r2SCAN+rVV10 predicts that the (110) facet of Al₆Sb₄Te₃ in Imm2, No. 44 has an ionization potential of 5.52 eV.

DFT (r2SCAN) gives the (112̄0) facet of Al₂CdO₄ in R3̄, No. 148 an ionization potential of 6.03 eV.

DFT (r2SCAN) predicts that the (010) facet of B₃In₂Se₃ in P1̄, No. 2 has an ionization potential of 5.20 eV.

r2SCAN+rVV10 predicts that the (100) facet of As₃PSn₃ in I2₁3, No. 199 has an ionization potential of 5.04 eV.

DFT (r2SCAN) gives the (130) surface of RuP4 in C2/c an ionization potential of 5.25 eV.

DFT (r2SCAN) gives the (110) facet of Ga₅La₃O₁₂ in Ia3̄d, No. 230 an ionization potential of 6.24 eV.

r2SCAN+rVV10 gives the (112) facet of CuAu-ordered AlAs₂In an ionization potential of 5.42 eV.

DFT (r2SCAN) predicts that the (11-20) surface of ZnInPS in R3m has an ionization potential of 5.63 eV.